Calculated properties

When YPt2Sn (space group P6_3/mmc) is calculated with r2SCAN meta-GGA, the worst-axis ρ_0λ is 26.0 ×10⁻¹⁶ Ω m².
We ran r2SCAN meta-GGA on Hf6IrBi2 (space group P-62m) and found that its worst-axis ρ_0λ is 60.6 ×10⁻¹⁶ Ω m².
When LaZn2Al6 (space group P4/mmm) is calculated with r2SCAN meta-GGA, the worst-axis ρ_0λ is 18.4 ×10⁻¹⁶ Ω m².
When La4RhSn (space group P2_1/m) is calculated with r2SCAN meta-GGA, the worst-axis ρ_0λ is 61.2 ×10⁻¹⁶ Ω m².
When Cu3InS4 (space group I-42m) is calculated with r2SCAN meta-GGA, the worst-axis ρ_0λ is 16.0 ×10⁻¹⁶ Ω m².
We ran r2SCAN meta-GGA on CaY2Rh9 (space group R-3m) and found that its worst-axis ρ_0λ is 15.0 ×10⁻¹⁶ Ω m².
We ran r2SCAN meta-GGA on Hf6P2S (space group C2/m) and found that its worst-axis ρ_0λ is 23.6 ×10⁻¹⁶ Ω m².
We ran r2SCAN meta-GGA on Ca2Au4Zn3 (space group Cmce) and found that its worst-axis ρ_0λ is 26.0 ×10⁻¹⁶ Ω m².
We ran r2SCAN meta-GGA on SrPd9Al2 (space group I4_1/amd) and found that its worst-axis ρ_0λ is 18.5 ×10⁻¹⁶ Ω m².
We ran r2SCAN meta-GGA on Hf3Co4As4 (space group Pm) and found that its worst-axis ρ_0λ is 72.9 ×10⁻¹⁶ Ω m² and its spin polarization of the current is 36 %.
We ran r2SCAN meta-GGA on Ti4MnCo (space group P4/mmm) and found that its worst-axis ρ_0λ is 16.4 ×10⁻¹⁶ Ω m² and its spin polarization of the current is -4 %.
When NdRe2 (space group P63/mmc) is calculated with r2SCAN meta-GGA, the worst-axis ρ_0λ is 16.7 ×10⁻¹⁶ Ω m².
We ran r2SCAN meta-GGA on Nd3Cu4Sn4 (space group Immm) and found that its worst-axis ρ_0λ is 51.5 ×10⁻¹⁶ Ω m².
When Hf4ZnGeC2 (space group P-6m2) is calculated with r2SCAN meta-GGA, the worst-axis ρ_0λ is 91.6 ×10⁻¹⁶ Ω m².
We ran r2SCAN meta-GGA on Hf2Pt2Sn (space group P4/mbm) and found that its worst-axis ρ_0λ is 28.0 ×10⁻¹⁶ Ω m².
When Ti8Zn (space group I4/mmm) is calculated with r2SCAN meta-GGA, the worst-axis ρ_0λ is 26.9 ×10⁻¹⁶ Ω m².